First-principles data

r2SCAN run on CuV2Se4 [C2/m] finished: volume = 17.9 Å³ per atom